Calculated properties

r2SCAN gives As2Li4Sr (R-3m, #166) an average electron effective mass of 0.41 m_e.
PBEsol+SOC gives IrKS2 (R3m, #160) an average electron effective mass of 0.43 m_e.